DFT results

According to BEEF-vdW, TiS2 in R-3m, No. 166 (P = 2 GPa) has an electronic density of states near the Fermi level (within about 0.2 eV) of 0.126 states/eV per atom. At the r²SCAN+SOC level, Ta3TiC2Pb2 in P3m1, No. 156 shows a mean atomic volume of 16.1 Å³/atom. According to r²SCAN+D3(BJ), W3S2Se2Te2 in P3m1, No. 156 (biaxially strained by -1% in the (0001) plane) has an a-axis lattice constant of 3.289 Å, a c of 20.55 Å, a volumetric mass density of 8.876 g/cm^3, a mean distance to the closest neighbouring atom of 2.550 Å, a shortest W–X distance (X in the first shell) of 2.433 Å and a distance from tungsten to the furthest atom in its first coordination sphere of 2.689 Å. At the PBEsol level, Al3Y3AgCuHg in P-6 shows a ΔEf of -0.52 eV/atom.